First-principles data

## Ba3HfPb2O9 (P4/mmm)
r²SCAN results
formation energy from the elements: -2.48 eV atom⁻¹

## Li2CaMgP2O8 (P-3)
GGA-PBE results
formation energy from the elements: -2.62 eV atom⁻¹

## InCuO (indium copper oxide) (Cmme)
GGA-PBE results
formation energy from the elements: -0.48 eV atom⁻¹

## intermetallic RhCu (Cm)
GGA-PBEsol results
remark: doubtful: it includes the strain energy of another functional's geometry
formation energy from the elements: 0.08 eV atom⁻¹